First-principles data

HSE predicts that the (10-10) facet of hexagonal Mg5Bi (P-62m, No. 189) (14.4 Å thick film) has a work function Φ of 3.48 eV. MS1 predicts that the (110) surface of MgBeSe2 (I-42d) (4.0 Å film) has an electron affinity (EA) of 2.39 eV.